[r2SCAN] rhombohedral ScRh3B (#166), C_B defect, 1 in 7: density of states within about 0.4 eV of the Fermi level = 0.477 states/eV per atom
[r2SCAN] CrMnSb2 (Pnnm), Fe substituting for Mn, 1 in 8: density of states within about 0.4 eV of the Fermi level = 0.389 states/eV per atom, spin polarisation near the Fermi level = 25.56 %, net spin moment of the cell = 54.49 μB, largest spin moment on one atom = 3.888 μB
[LDA] hexagonal TaWTe4 (#187), Ta_W^0 defect, 24-atom cell (remark: doubtful): density of states within about 0.4 eV of the Fermi level = 0.590 states/eV per atom
[r2SCAN] Ba2SrCa15 (C2/m): density of states within about 0.4 eV of the Fermi level = 1.140 states/eV per atom, energy of mixing from SrCa5 and BaCa5 in the C2/m structure = 0.311 meV/atom
[PBEsol] Al4Hf3C6 (R-3m): density of states within about 0.4 eV of the Fermi level = 0.141 states/eV per atom
[r2SCAN+rVV10] cubic SrPt2 (#227): density of states within about 0.4 eV of the Fermi level = 0.533 states/eV per atom
[PBE] K2BiSbO6 (P4/mmm) (remark: doubtful): density of states within about 0.4 eV of the Fermi level = 0.264 states/eV per atom
[PBE] ZrNb2TaSi8 (C222), neutral Si vacancy (next to 3 Nb, 9 Si and 2 Zr), 36-atom cell: density of states within about 0.4 eV of the Fermi level = 0.324 states/eV per atom
[PBEsol] tetragonal NaAlSi (#129), Ga_Si defect, 1 in 8: density of states within about 0.4 eV of the Fermi level = 0.192 states/eV per atom
[r2SCAN] trigonal Hf5NbC2N4 (#164), Zr_Hf defect (site 1 of 3), 20% Zr: density of states within about 0.4 eV of the Fermi level = 0.284 states/eV per atom
[r2SCAN] rhombohedral Si4CGe3 (#160), C_Si^0 defect (site 2 of 4), 32-atom cell: density of states within about 0.4 eV of the Fermi level = 0.091 states/eV per atom
[LAK] hexagonal SnSi3 (#187), v_Si^0 defect (next to 1 Si and 3 Sn), 32-atom cell: density of states within about 0.4 eV of the Fermi level = 0.160 states/eV per atom
[PBEsol] orthorhombic TaWMoP3 (#38), C_P defect (next to 4 Mo and 2 W), 16.7% C: density of states within about 0.4 eV of the Fermi level = 0.378 states/eV per atom
[rSCAN] tetragonal Si4C (#119), Sb_Si defect (site 5 of 5), 12.5% Sb: density of states within about 0.4 eV of the Fermi level = 0.186 states/eV per atom
[SCAN] full-Heusler TiCo2Sn, Zn_Co defect, 1 in 16: density of states within about 0.4 eV of the Fermi level = 0.224 states/eV per atom, spin polarisation near the Fermi level = 47.15 %, net spin moment of the cell = 15.1 μB, largest spin moment on one atom = 1.302 μB
[PBEsol] tetragonal CoAgAl2 (#123), Cu_Ag defect, under -3% of biaxial strain in the (001) plane (on the ordered crystal's own axes), 1 in 8: density of states within about 0.4 eV of the Fermi level = 0.406 states/eV per atom, spin polarisation near the Fermi level = 8.66 %, net spin moment of the cell = 3.114 μB, largest spin moment on one atom = 0.380 μB